DFT results

transition-state theory on HSE06-D3(BJ)//r2SCAN+rVV10 gives MoOF4 adsorbed on a full inhibitor layer of bis(dimethylamino)dimethylsilane (bound by SiMe2(NMe2)2 + H* → SiC4H12N* + C2H7N; 2.1 per nm²) on a-SiO2 with an OH site density of 4.1 sites/nm² (A = 1.45 nm², P = 10 Pa) (remark: not checked against measurements; one patch of a glass that a learned potential made; the slab has a lower form; with estimated vibrations) a log10 of the equilibrium site occupancy (fraction of sites) by the intact molecule at 400 °C, neglecting reactions of -6.8.
RPBE//rev-vdW-DF2 predicts that BO_ads → B_ads + O_ads on CoSi(100), Co/Si-terminated has a reaction barrier measured from the adsorbed reactant of 1.67 eV.
DD-r2SCAN gives C on O's site in monoclinic HfO2 (P21/c) (on the O site with 3 Hf neighbours at a mean 2.08 Å, net spin 1 μB at charge +3 and 0 μB at charge +2) (remark: it has rearranged away from the named sites; one charge is never the lowest (negative U); the spin is unsure) an offset ΔQ of the potential energy curve minima for charge states +3 and +2 of 2.37 amu^½ Å and a maximum ionic displacement between the +3 and +2 charge states of 0.15 Å.
rev-vdW-DF2 on r2SCAN+rVV10 geometries gives one He atom in InGaZnO4 in non-crystalline form (guest in the most stable position of one cell, its centre 2.27 Å from the nearest atom of the empty glass, nearest guest–host pair He–Ga at 2.31 Å) (remark: not checked against measurements; a learned potential made the glass) an incorporation energy E_inc (free-gas reference, negative means bound) of 0.26 eV.
CCSD(T)//ωB97X-D3(BJ) gives NH2⁻ formation from SnF(NH2) by gas-phase DEA with loss of neutral SnF (remark: not checked against measurements) a thermochemical reaction threshold ΔE(0 K) of 2.65 eV.
HSE06 (partly with r2SCAN force constants) + T-matrix and Boltzmann transport gives O on N's site in wurtzite GaN (P63mc) (charge +1, no free-carrier scattering, 1e20 defects/cm³, averaged over directions) (remark: the same calculation in r2SCAN missed its lab check on dopants that give free carriers) a LTC at 300 K with the defect modelled solely by its mass difference ΔM of 238 W m⁻¹ K⁻¹.
ωB97M-V//ωB97X-D3(BJ) gives the gas-phase dissociation BMe3⁺ → BMe2⁺ + CH3 (remark: not checked against measurements) an energy of dissociation at 0 K of 0.56 eV.
r2SCAN+rVV10 with HSE06 band edges gives tungsten on the aluminum site (W_Al) in ordered In0.75Al0.25As (P-43m) (alloy with an ordered atomic arrangement) (remark: a charge may not be stable; a further charge may be stable) a highest stable charge state of 2 e.